formula	system	theory	remark	average interatomic distance in the bonds that stretch [Å]
α-cristobalite SiO2(101) with 4.9 single silanols per nm²	band of the O-H stretch of OH bonded to Si (one mode per cell) at the reacting site after the step Hf-O-H* + ZnEt2 → Hf-O-ZnEt* + C2H6 (earlier: HfCl4 binds at O-H and loses Cl as HCl, then H2O replaces the grafted group's Cl with OH, releasing HCl (three times)), 1.6 nm² cell	PBEsol	another conformer than in r2SCAN+rVV10; the product may have lower forms	0.978